First-principles data

amorphous InGaZnO<sub>4</sub> surface at a coverage of 6.9 OH per nm², surface Ga atom (bonded to 4 O, and to N of the adsorbate; 0.6 Å below the adsorbate-free surface's top heavy atom) beside intact adsorbed Ta(NMe2)5, areal coverage of 0.86 per square nanometer by r²SCAN on r²SCAN+rVV10 geometries (remark: one small patch, and a learned potential made the glass; the surface is metastable, as it has a lower form; at best metastable, as a reacted form is lower) → Bader charge of Ga (ground state) 1.89 e, Bader charge of Ga (with the core hole, counting its charge) 2.24 e
β-gallium oxide (C2/m), sulfur-on-oxygen substitution, charge 0, on the O site with 3 Ga at 1.84 to 1.94 Å, atom: Ga with 3 O at 1.82 to 1.85 Å and 1 S at 2.18 Å, 2.2 Å from the defect by DFT-r2SCAN → Bader charge of Ga (ground state) 1.77 e, change in the Bader charge of Ga (from the perfect crystal) -0.14 e
cubic gallium arsenide, fluorine-on-arsenic substitution, charge 0, atom: Ga with 4 As at 2.43 to 2.47 Å, 4.8 Å from the defect by DFT-r2SCAN → Bader charge of Ga (ground state) 0.66 e, change in the Bader charge of Ga (from the perfect crystal) -0.01 e